Cd7SSe2Te4 (space group Cm), +1.6% biaxial strain in the (001) plane
functional: MS2
calculated minimum direct band gap: 0.688 eV

GeHf2O6 (space group C222)
functional: r²SCAN0
calculated minimum direct band gap: 7.016 eV

HfZr3S8 (space group Cmmm)
functional: revTPSS
remark: doubtful: it includes the strain energy of another functional's geometry
ΔE_f: -1.30 eV atom⁻¹

B6Sb (space group R-3m)
functional: GGA-PBE
calculated E_gap: 2.00 eV

NbTaSb2 (space group P1), P1 order with 69% unlike pairs
functional: PET-OMAD-S (machine-learned potential)
ΔE_f: -0.13 eV atom⁻¹

ScAsGa4Al2N8 (space group I-4m2), on the lattice of ScInGa4Al2N8
functional: GGA-PBE
DOS near E_F (about ±0.4 eV): 0.070 states/eV per atom

Eu2Co12Ni5 (space group R-3m)
functional: PBE+U
mean atomic volume: 13.0 Å³/atom

NiMnCl4, free-standing 2D crystal, on the lattice of CdNiCl4
functional: GGA-PBE
EA: 5.52 eV

WTiS2Se2, free-standing 2D crystal
functional: GGA-PBEsol
ΔE_f: -0.84 eV atom⁻¹

cubic perovskite MoPbO3
functional: SevenNet-0 (machine-learned potential)
mean atomic volume: 13.8 Å³/atom

Ca2O (space group R-3m), on the lattice of Ca2N
functional: PBE+D3(BJ)
mean nearest-neighbour (NN) spacing: 2.498 Å
mean distance d_avg of the 6 nearest atoms from the O site: 2.498 Å

AlNb (space group P-6m2)
functional: rSCAN
mean atomic volume: 17.2 Å³/atom

Al2PAs (space group P3m1)
functional: GGA-PBE
remark: without LO-TO splitting
highest optical phonon frequency at Γ: 404 cm⁻¹

CoRh (space group P-3m1)
functional: PET-OMat-S (machine-learned potential)
K_0: 215 GPa

CdHgZn2S4 (space group P3m1), P3m1 order with 10% unlike pairs
functional: GGA-PBE
remark: doubtful: it includes the strain energy of another functional's geometry
ΔE_f: -0.58 eV atom⁻¹

Cu4In3AlO8 (space group P2/m)
functional: r²SCAN
remark: doubtful
m_h* (harmonic average over directions): 3.233 m₀